1. N12P6TeZn4 (211) (I-43m), outermost layer a half layer of N, subsurface N, from the bulk band edges: DFT (r2SCAN) ionisation energy 6.85 eV